AlCl₃* → AlCl₂* + Cl* step on NiAl(110) with Al/Ni termination and a dmap precoverage of 2.4 nm⁻², 1.64 nm² cell, dmap: 1-dimethylamino-2-propoxide / harmonic transition-state theory on optB88-vdW//rev-vdW-DF2 (remark: the same calculation in rev-vdW-DF2 missed its lab check on clean surfaces' barriers; the layer has a lower arrangement that the search missed; the saddle has no imaginary mode on a rigid slab; the layer rearranges into a higher form than its reference, and a lower one may exist; may be too fast, as any rise to the separated fragments isn't counted) / log10 of the forward rate constant in s⁻¹ at 200 °C: 11.8 / log10 of the forward rate constant in s⁻¹ at 300 °C: 11.9 / log10 of the forward rate constant in s⁻¹ at 400 °C: 12.0
vacant O site near the amorphous Al₂O₃/monolayer MoS₂ interface, d = 1.5 Å from interface 1 into a-Al₂O₃, local coordination 3 × Al / HSE06+D3(BJ) (remark: one site in one model; a charge may be bound only by the small cell) / net spin polarization N↑ − N↓ in charge state +1: 1 Bohr magnetons / shortest Al–Al internuclear distance across the vacancy with defect charge q = +1: 3.17 Å / largest local magnetic moment by Hirshfeld analysis, on Al, charge state +1: 0.38 Bohr magnetons
surface reaction HCOOH_ads → HCOO_ads + H_ads on Rh(111) with 9.9 × 10¹⁴ cm⁻² of preadsorbed F, A = 1.01 nm² / rev-vdW-DF2 (remark: this method missed its lab check on clean surfaces' barriers; the barrier may be too high, as the path starts above the reactants' lowest state) / forward barrier E_a,fwd, referenced to the adsorbed reactant: 1.54 eV / reverse activation energy relative to the separately adsorbed products: 1.06 eV
corundum (Al₂O₃), Zr at the Al position complexed with Mg at the Al position, charge +1, spin 1/2, about C1 symmetry, nucleus: Zr with 6 O at 1.98 to 2.18 Å, part of the defect, 4.33 Å from the atom with the most spin / r2SCAN on HSE06 geometries (remark: the isotropic part is numerically unsure by about 3 MHz; the isotropic part lacks core polarization; in a test radical the isotropic part was over 25% off the all-electron value) / isotropic component of the ⁹¹Zr hyperfine tensor: -0.74 MHz
non-crystalline In–Ga–Zn oxide with [In]:[Ga]:[Zn] = 1:2:1, In atom (bonded to 5 O; 3.61 Å from the defect) at an O vacancy (charge +2; the missing O was bonded to 2 Ga and 1 Zn; nearest metals Ga at 2.5 Å, Zn at 2.7 Å, Ga at 2.7 Å, Ga at 2.9 Å and Ga at 3.1 Å) / HSE06 on r2SCAN geometries (remark: such values missed their lab check, which had only other elements; a learned potential made the glass) / C_Q(¹¹⁵In): -110 MHz
the gas-phase reaction Hf(CH3O)(MeCp)2(CH3) + SiH3OSiOSiH3 → Hf(Si(CH3)(OSiH3)2)(CH3O)(MeCp)2, second reactant: a molecular model of a twofold Si, which is a silylene; surface modeled: silica / transition-state theory with Eckart tunneling on r2SCAN-D4//ωB97X-D3(BJ) (remark: not checked against measurements; overstated, as the saddle lies below the reactants) / base-10 logarithm of the limiting high-pressure rate constant k_∞ in cm³ molecule⁻¹ s⁻¹ at 100 °C: -16.3 / base-10 logarithm of the limiting high-pressure rate constant k_∞ in cm³ molecule⁻¹ s⁻¹ at 200 °C: -16.4 / base-10 logarithm of the limiting high-pressure rate constant k_∞ in cm³ molecule⁻¹ s⁻¹ at 300 °C: -16.4 / base-10 logarithm of the limiting high-pressure rate constant k_∞ in cm³ molecule⁻¹ s⁻¹ at 400 °C: -16.5
wurtzite AlN, S at the N position complexed with Ga at the Al position, charge -1, atom: Al with 3 N at 1.85 to 1.86 Å and 1 S at 2.21 Å, 2.2 Å from the defect / r2SCAN ΔSCF (remark: such values missed their lab check, which had only other elements) / Al 2p binding energy shift with respect to the pristine bulk: -0.18 eV / initial-state Al 2p binding-energy shift with respect to the pristine crystal: -0.05 eV / core-hole screening component of the aluminum 2p XPS chemical shift vs. the defect-free crystal: -0.13 eV
α-cristobalite SiO₂(101) slab bearing 4.9 single silanols (≡Si-OH) per square nanometer of surface, band of the bend of CH bonded to two C and Hf (mixed with the C-C stretch of CH bonded to two C and Hf; umbrella of CH3 bonded to N; the highest in wavenumber of 6 such; 3 modes per cell) at the reacting site before the step O-Hf(C5H5)(NMe2)(OH)* + H2O → O-Hf(C5H5)(OH)2* + HNMe2 (earlier: HfCp(NMe2)3 binds at O-H and loses NMe2 as HNMe2, then H2O replaces the grafted group's NMe2 with OH, releasing HNMe2), simulation cell of 1.6 nm² / PBEsol (remark: not checked against measurements; rough, from few k-points) / in-plane IR intensity per cell (x + y): 17 km/mol